{"compound": "baddeleyite-type hafnium oxide", "system": "Mg–Cu complex (Mg(Hf)–Cu(i)), charge 0, spin 1/2, about C1 symmetry, nucleus: O with 1 Cu at 1.91 Å, 2 Hf at 2.07 to 2.16 Å and 1 Mg at 2.14 Å, 1.91 Å from the atom with the most spin", "method": "hybrid DFT (HSE06)", "¹⁷O principal hyperfine coupling constant (smallest in magnitude) [MHz]": -28.8, "oxygen-17 hyperfine interaction tensor eigenvalue with the middle absolute value [MHz]": -29.2, "largest-magnitude principal value of the ¹⁷O hyperfine tensor [MHz]": -73.6, "A_iso^core(¹⁷O) [MHz]": 11.5}
{"compound": "α-alumina", "system": "Y–Zr complex (Y(Al)–Zr(Al)), charge -1, spin 1, about C1 symmetry, nucleus: O with 3 Al at 1.82 to 2.06 Å and 1 Y at 2.23 Å, 3.34 Å from the atom with the most spin", "method": "hybrid DFT (HSE06)", "¹⁷O principal hyperfine coupling constant (smallest in magnitude) [MHz]": -3.09, "oxygen-17 hyperfine interaction tensor eigenvalue with the middle absolute value [MHz]": -3.32, "largest-magnitude principal value of the ¹⁷O hyperfine tensor [MHz]": -7.54, "A_iso^core(¹⁷O) [MHz]": 0.85}
{"compound": "monoclinic zirconia", "system": "Ga–Ga complex (Ga(Zr)–Ga(Zr)), charge -1, spin 1/2, about C1 symmetry, nucleus: O with 1 Ga at 1.91 Å and 2 Zr at 2.17 to 2.22 Å, 2.5 Å from the atom with the most spin", "method": "hybrid DFT (HSE06)", "remark": "this charge is never the stable one", "¹⁷O principal hyperfine coupling constant (smallest in magnitude) [MHz]": -5.59, "oxygen-17 hyperfine interaction tensor eigenvalue with the middle absolute value [MHz]": -6.12, "largest-magnitude principal value of the ¹⁷O hyperfine tensor [MHz]": -65.9, "A_iso^core(¹⁷O) [MHz]": 16.6}